First-principles data

Ni3Be (space group Pm-3m), (111) surface
functional: PBE
surface energy σ: 1.9 J/m^2